DFT results

[HSE] alpha-quartz silica, interstitial Na (Naᵢ), net magnetization 1 μB (q = 0), 0 μB (q = -1), metastable geometry for q = -1 (remark: one charge is never the lowest (negative U)): generalized coordinate change ΔQ, charge states 0/-1 = 7.15 amu^½ Å, ΔR_max between charge states 0 and -1 = 1.06 angstrom